Simulation summary

formula	symmetry	system	theory	remark	result
Si	Fd-3m, cubic	Sb substituting for Si at the 30° Shockley partial, Burgers vector 1/6⟨112⟩, line along ⟨110⟩, glide plane (111), core structure: glide set, with its core atoms paired along the line, one defect per 15.4 Å of line	dielectric-dependent r²SCAN hybrid on r²SCAN geometries	the same calculation in r2SCAN missed its lab check	dislocation binding energy of the defect with charge +1, positive if attractive 0.21 eV
GaAs	F-43m	C on As's site at the Ga core of the 30° Shockley partial, Burgers vector 1/6⟨112⟩, line along ⟨110⟩, glide plane (111), core structure: glide set, with its core atoms paired along the line, one defect per 16.0 Å of line	r2SCAN	this method missed its lab check in Si; includes the potential of a charged line, which depends on the cell	Eb to the dislocation (Eb > 0 attractive), EF − E_VBM = 0.18 eV 0.82 eV; Eb to the dislocation (Eb > 0 attractive), EF − E_VBM = 0.88 eV 0.16 eV
GaN	P63mc, hexagonal	interstitial copper at an a-type threading edge dislocation (TED), Burgers vector 1/3⟨11-20⟩, line along [0001], glide plane (1-100), core structure: 5/7 ring, one defect per 10.4 Å of line	HSE06 on r²SCAN geometries	the same calculation in r2SCAN missed its lab check in Si	Eb to the dislocation (Eb > 0 attractive), EF − E_VBM = 1.6 eV 3.37 eV; Eb to the dislocation (Eb > 0 attractive), EF − E_VBM = 2.8 eV 5.17 eV
W	Im-3m	Ge on W's site at the 1/2⟨111⟩ screw dislocation, Burgers vector 1/2⟨111⟩, line along ⟨111⟩, one defect per 8.2 Å of line	PBEsol	the same calculation in r2SCAN missed its lab check	Eb to the dislocation, positive if attractive 0.90 eV
Mo	Im-3m, cubic	Mo-site V impurity at the mixed dislocation (b = 1/2⟨111⟩, character angle 71°), Burgers vector 1/2⟨111⟩, line along ⟨111⟩, glide plane (110), one defect per 8.1 Å of line	r²SCAN on PBEsol geometries	this method missed its lab check in other metals	Eb to the dislocation, positive if attractive 0.33 eV
SiC	P63mc, hexagonal	aluminum on the silicon sublattice at the Si core of a basal 90° Shockley partial, 4H polytype, Burgers vector 1/3⟨1-100⟩, line along ⟨11-20⟩, glide plane (0001), core structure: glide set, with the double-period reconstruction, one defect per 12.3 Å of line	dielectric-dependent r²SCAN hybrid on r²SCAN geometries	the same calculation in r2SCAN missed its lab check in Si	dislocation binding energy of the defect with charge -1, positive if attractive 0.59 eV